DFT results

When Hf<sub>4</sub>AlC<sub>3</sub> (space group No. 194) is calculated with LDA (VWN), the density of states N(E) averaged over approximately E<sub>F</sub> ± 0.4 eV is 0.222 states/eV per atom. When N substituting for O in LaNbPO (space group P4/nmm) (1 in 8) is calculated with GGA-PBEsol, the density of states N(E) averaged over approximately E<sub>F</sub> ± 0.4 eV is 0.401 states/eV per atom.